DFT results

Cs2Mg3SnP4(31-1) (Cm, monoclinic) was studied in DFT (r2SCAN), where its surface energy γ equals 0.4 J/m2.
Within DFT (r2SCAN), the (210) surface of Ca2In (Pnma) is found to have a surface energy γ of 0.7 J/m2.
Within DFT (r2SCAN), the (0001) surface of CaPd2Cu3 (P6/mmm) is found to have a surface energy γ of 1.4 J/m2.
Within DFT (r2SCAN), perovskite potassium trifluoromagnesate(210) is found to have a surface energy γ of 0.8 J/m2.